First-principles data

With r2SCAN meta-GGA, we obtain for an In atom (neighbours O at 2.06, 2.10, 2.20 and 2.28 Å; H at 1.80 Å; nearest metal Zn at 2.97 Å; 1.8 Å from the defect) at an O vacancy holding one H (charge +1; as H on metal; the missing O was bonded to 2 In and 2 Zn; nearest metals Zn at 2.0 Å, In at 2.3 Å, Zn at 2.4 Å, In at 2.5 Å and Zn at 2.9 Å) in amorphous InGaZnO_x (In/Ga/Zn molar ratio 5/1/6) (remark: not checked against measurements; a learned potential made the glass; without the cell's charged background, about 0.2 eV higher per unit of positive charge; with the core hole its sign may differ) an initial-state In 1s binding-energy shift (relative to its element's mean in the defect-free film) of 0.29 eV and an initial-state In 1s binding-energy shift (relative to the same atom without the defect) of 0.12 eV.

Calculations on the gas-phase reaction SiH3(NEt2) + HF → SiH2F(NEt2) + H2 with PBE0-D3(BJ) yield a reaction enthalpy at 298 K of -135.6 kJ/mol and a reaction entropy at 298 K and 1 bar of -30 J/(mol K).

With r²SCAN+rVV10, we obtain for Y adatom on free-standing tetravacancy graphene (missing one C and its 3 nearest neighbours) (at the transition state for passing through) a distance from the sheet's mid-plane of 1.02 Å, a Bader charge of Y of 1.60 e, a Hirshfeld moment of Y of 0.68 μB, a net spin moment of 1 μB, a shortest Y-C distance of 2.44 Å and a deformation energy of the sheet of 0.42 eV.

Calculations on bis(cyclopentadienyl)ruthenium adsorbed on a full inhibitor layer of acetic acid (bound by AcOH + NH2* → C2H3O2* + NH3; 4.3 per nm²) on a-Si3N4 with an areal density of 4.3 per nm² for NH2 and 4.3 per nm² for NH (1.16 nm² cell) with r²SCAN+rVV10 (remark: not checked against measurements; one patch of a glass that a learned potential made; the slab has a lower form) yield a molecular adsorption energy (negative if bound) of -0.76 eV.

Calculations on the point defect N_i in indium gallium zinc oxide [P2/m] (with its cations ordered, net spin 0 μB at charge +3 and 1 μB at charge +2) with HISS (remark: an unsure charge correction; such values missed their lab check) yield a vertical emission energy if radiative (electron capture at charge +3) of 1.05 eV and a vertical photoionization energy (hole release from charge +3) of 2.99 eV.

Calculations on the gas-phase reaction SbMe3 + H2O → SbMe2(OH) + CH4 with PBE0-D3(BJ) (remark: not checked against measurements; the barrier from the reactants' complex may be much higher) yield an activation enthalpy at 298 K (one step, from separated reactants) of 166.7 kJ/mol and an activation entropy at 298 K and 1 bar (one step, from separated reactants) of -143 J/(mol K).

With one-shot HSE06 on r²SCAN+rVV10 orbitals and geometries, we obtain for the 4-cation-layer rutile (P42/mnm) TiO2(110) slab in vacuum (2×1 cell, with 2 HF taken up on each face per 38 Å² cell) (remark: not checked against measurements; sensitive to the arrangement of H) a change in ionisation energy from the bare film (from the bulk band edge, mean of both faces) of -0.28 eV.

Calculations on hydrogen transfer from adsorbed CH2CHCHC to the Si-terminated (10-11) surface of hexagonal MoSi2 to form adsorbed CHCHCHC with rev-vdW-DF2 (remark: not checked against measurements) yield a reaction energy (each species adsorbed separately) of -0.25 eV.

With r²SCAN+rVV10, we obtain for the reaction O-H* + MoOCl4 → O-MoCl4(OH)* on amorphous Ta2O5 film surface with an areal OH density of 4.7/nm² (1.27 nm² cell) (remark: not checked against measurements; one patch of a glass that a learned potential made; the slab has a lower form) a reaction energy (from the separated reactants to the adsorbed products) of -0.97 eV.

With r²SCAN-D4//ωB97X-D3(BJ), we obtain for the gas-phase reaction Ru(acac)2(CO) + SiH3OH → RuH(OSiH3)(acac)2(CO) (second reactant: a molecular model of a lone silanol, in its smallest model; surface modeled: silica; acac: acetylacetonate) (remark: not checked against measurements; the product's new H bridges the metal and a ligand's carbon; a species has a lower, rearranged form) a reaction enthalpy at 298 K of 52.6 kJ/mol.

With r²SCAN+rVV10, we obtain for polar orthorhombic (space group No. 29, Pca2_1) Hf0.5Zr0.5O2 containing W on 12.5% of cation sites and compensating cation-site vacancies on 6.25% of cation sites (stress-free, one quasi-random Zr14Hf12W4O64 cell, uniform polarization reversal with the polar and spacer layers swapping roles) (remark: the polar phase is strongly distorted) a volume per cation site (at the transition state) of 33.86 Å³ and a calculated band gap (at the transition state) of 3.0 eV.

Calculations on the isolated neutral Fe–Co diatomic system (lowest electronic state found) with scalar-relativistic r²SCAN yield an energy of the next electron configuration found above the lowest (0.3 Å apart) of 0.36 eV, an energy of the next electron configuration found above the lowest (0.4 Å apart) of 0.44 eV, an energy of the next electron configuration found above the lowest (0.45 Å apart) of 0.58 eV, an energy of the next electron configuration found above the lowest (0.5 Å apart) of 0.14 eV, an energy of the next electron configuration found above the lowest (0.6 Å apart) of 0.45 eV and an energy of the next electron configuration found above the lowest (0.7 Å apart) of 0.27 eV.

With RPBE//rev-vdW-DF2, we obtain for CH3I* dissociation to CH3* + I* at the (111) surface of nickel (remark: not checked against measurements) a reaction energy (each species adsorbed separately) of -1.15 eV.

With ωB97M-V//ωB97X-D3(BJ), we obtain for the gas-phase electron-impact dissociative ionization e + SnF4(CO) → SnF4⁺ + CO + 2e (remark: not checked against measurements) a thermochemical threshold energy at 0 K of 14.27 eV.

Calculations on a surface Al atom (bonded to 3 N, and to F of the adsorbate; 0.2 Å below the adsorbate-free surface's top heavy atom; one of 2 alike) beside intact adsorbed SiF4 on bare AlN(10-10) (coverage 1.08 per nm²) with r²SCAN ΔSCF on r²SCAN+rVV10 geometries (remark: its lab check passed, but had no case like this; at best metastable, as a reacted form is lower) yield a core-level Al 2p3/2 binding-energy shift (relative to the substrate's own line) of 0.92 eV, an initial-state part of the Al 2p3/2 shift (relative to the substrate's own line) of 0.68 eV and a final-state (screening) part of the Al 2p3/2 shift (relative to the substrate's own line) of 0.24 eV.

With RPBE, we obtain for a lone S ad-atom on Co(0001) (remark: the same calculation in r2SCAN+rVV10 missed its lab check on barriers) a hopping diffusion barrier in the easiest direction of 0.204 eV.

Calculations on the (Si_C + C_i) complex in diamond (carbon) (charge -2, Cs symmetry, local vibrational mode: the highest of 2, mainly a stretch of C-C) with RPBE at r²SCAN's lattice yield a harmonic wavenumber of 1839 cm-1.

With r²SCAN+rVV10, we obtain for the reaction Ru(tmm)(CO)3 → C7H5O3Ru* + H* (by C-H scission; Ru(tmm)(CO)3 = tricarbonyl(trimethylenemethane)ruthenium) at a full inhibitor layer of pyridine (bound by pyridine → C5H4N* + ½ H2; 4.6 per nm²), less one molecule per cell, on bare molybdenum(110) (1.54 nm² cell) (remark: the inhibitors move aside, over an unknown barrier) a Bader charge of the reacting Mo atom at the transition state of 0.49 e, a Bader charge of the reacting C atom at the transition state of -0.49 e and a Bader charge of the reacting H atom at the transition state of -0.16 e.

With r2SCAN meta-GGA, we obtain for In2O3 in the Ia-3 structure with 3.12% substitution of In by La (9.5×10²⁰ cm⁻³) (periodic array of neutral dopants, site beside 6 O, at the undoped r2SCAN lattice, site symmetry 2, no spin-orbit coupling) (remark: not checked against measurements; another form is close in energy, and other methods may prefer it) a band velocity relative to the undoped band's (corrected for the array's band folding, conduction band, at the level that one electron per dopant would reach) of 0.98, a spectral weight kept by the unfolded band (conduction band, at the level that one electron per dopant would reach) of 96 %, a share of the band on La (conduction band, at the level that one electron per dopant would reach) of 0.4 % and a share of the band on the replaced atom before doping (conduction band, at the level that one electron per dopant would reach) of 1.7 %.

Calculations on an Al atom (bonded to 3 C, and to 3 Cu of the surface) of intact adsorbed AlEt3 on clean (111) surface of copper (coverage 1.14 per nm²) with RPBE ΔSCF on r²SCAN+rVV10 geometries (remark: its lab check passed, but had no case like this; its calibration, in a metal, may not carry over) yield a core-level Al 2p3/2 binding energy (from the Fermi level, calibrated to one measured line) of 72.31 eV.

Calculations on the neutral complex [Ti(C3H6NO3)(OH)3(H2O)] in water (octahedral, singlet, ligand bound by 1 amine N and 1 carboxyl O, protonated at alcohol O; ligand, in any protonation state: L-serinate) with B3LYP-D4/C-PCM with 12 explicit outer waters yield a mean bond length from Ti to the ligand's carboxyl O of 2.048 Å, a mean bond length from Ti to the ligand's amine N of 2.226 Å, a mean bond length from Ti to hydroxide of 1.848 Å, a mean bond length from Ti to water of 2.264 Å, a number of hydrogen bonds donated to the outer waters of 6 and a number of hydrogen bonds accepted from the outer waters of 7.

Calculations on the etch step (*O)2SiF2 + NH3(g) → (*O)SiF2(NH2) + *OH (NH3 breaking the Si-O back bond; once the site has reacted with 1 HF) on α-cristobalite SiO2 cut along the (101) plane and hydroxylated to 4.9 Q³ Si–OH groups per nm² (1.63 nm² cell) with r²SCAN+rVV10 yield a zero-point correction to the activation barrier (from the adsorbed state) of -0.12 eV, a zero-point correction to the transition-state energy (relative to the separated reactants) of -0.02 eV, a zero-point correction to the adsorption energy before reaction of 0.1 eV and a zero-point correction to the reaction energy (from the separated reactants to the product) of 0.06 eV.

With r²SCAN+rVV10, we obtain for a single Au adatom on Au(111) with the in-plane lattice compressed by 1.5% in both directions a distance to the nearest Au atom (at its lowest site) of 2.69 Å, a height above the clean surface's outermost atom (at its lowest site) of 2.04 Å, a Bader charge (at its lowest site) of -0.08 e, a magnitude of its Hirshfeld spin moment (at its lowest site) of 0.00 μB and an energy in the hcp hollow less that in the fcc hollow of 0.019 eV.

With B2GP-PLYP-D3(BJ)//ωB97X-D3(BJ), we obtain for gaseous IrOF2 (name: difluorooxoiridium) (remark: not checked against measurements) a vertical ionization energy of 10.35 eV, an adiabatic ionization energy of 10.28 eV, a vertical electron affinity of 2.00 eV, an adiabatic electron affinity of 2.82 eV and an anion vertical detachment energy of 3.41 eV.